Crystal  Symmetry  Method  Formation enthalpy [eV atom⁻¹]
K2AgAlAs2  Ibam  r2SCAN+rVV10  -0.57
Ta2Fe3Pt4  C2/m  r2SCAN  -0.48
Na2TlPuBr8  P2/m  r2SCAN+rVV10  -1.39
CuC3H6S3I  P-1  r2SCAN+rVV10  -0.09
ScNbRuRh  F-43m  r2SCAN  -0.59
HfAu2Zn  P63/mmc  r2SCAN  -0.44
K5RhO4  Pmmn  r2SCAN  -1.23
MgZnMn2O6  R3  r2SCAN+U  -2.11